4H-SiC (P63mc) with Al on 6.25% of the C sites (3.0×10²¹ cm⁻³), periodic array of neutral dopants, site beside 4 Si (hexagonal), at the undoped r2SCAN lattice, site symmetry 3m, no spin-orbit coupling
functional: HSE06 on r2SCAN geometries
remark: not checked against measurements; another form is close in energy, and other methods may prefer it
calculated mean energy of the lowest majority-spin impurity band in the gap (above the valence band edge): 0.42 eV
calculated bottom of the lowest majority-spin impurity band in the gap (above the valence band edge): -0.40 eV
calculated top of the lowest majority-spin impurity band in the gap (above the valence band edge): 1.13 eV
filling of the lowest majority-spin dopant-induced band inside the gap: 100 %
share on Al of the lowest majority-spin impurity band in the gap: 21 %
share on Al's neighbors of the lowest majority-spin impurity band in the gap: 36 %